| crystal | symmetry | system | theory | remark | near-Fermi-level density of states (DOS, window half-width ≈ 0.4 eV) [states/eV per atom] |
|---|---|---|---|---|---|
| Sc<sub>3</sub>YZn<sub>8</sub> | P3m1 | neutral Y-on-Zn antisite (site 4 of 4), 36-atom cell | DFT-LDA | - | 0.840 |
| AuCa<sub>6</sub>Pt<sub>2</sub> | P-31m | - | OFR2 | - | 0.523 |
| Mg4Ag3Ga | P4/mmm | Cd substituting for Ag (site 2 of 2), 1 in 12 | HSE06 hybrid DFT | doubtful | 0.248 |
| Ge<sub>3</sub>Si<sub>2</sub>Sn | P2<sub>1</sub> | neutral Sn-on-Ge antisite (next to 1 Si and 3 Sn), 24-atom cell | DFT-LDA | - | 0.112 |
| B<sub>2</sub>Mo<sub>3</sub> | P4/mbm | - | DFT (PBEsol) | - | 0.518 |
| Pt<sub>5</sub>S<sub>5</sub>Se<sub>3</sub>Te<sub>2</sub> | P3m1 | neutral Pt-on-Se antisite (site 2 of 3), 45-atom cell | rev-vdW-DF2 | - | 0.290 |
| AgCu | R-3m | - | rVV10 | - | 0.282 |
| Al<sub>8</sub>Au<sub>4</sub>CaSi | P4mm | neutral Au vacancy (site 1 of 4), 28-atom cell | HSE06 hybrid DFT | - | 0.257 |
| CaPPt | P2<sub>1</sub>3 | - | r2SCAN meta-GGA | - | 0.314 |
| AgY<sub>5</sub>Zn<sub>2</sub> | Fmmm | - | HISS | - | 0.785 |
| MgPt<sub>3</sub> | Cmmm | Ag on the Pt site (next to 4 Mg and 8 Pt), 8.33% Ag | DFT-LDA | - | 0.590 |
| HfB<sub>2</sub> (hafnium diboride) | P-3m1 | - | DFT (PBEsol) | - | 0.091 |
| BMgRh<sub>3</sub> | Pm-3m | - | DFT (PBEsol) | - | 0.793 |
| AgPd<sub>2</sub>Se<sub>4</sub> | Fd-3m | - | optB86b-vdW | - | 0.511 |
| CIrPdY<sub>2</sub> | P4/mmm | - | DFT (PBEsol) | - | 0.417 |
| MoN<sub>4</sub>TiV<sub>2</sub> | P3m1 | neutral vanadium vacancy (site 1 of 2), 32-atom cell | DFT (PBEsol) | - | 0.477 |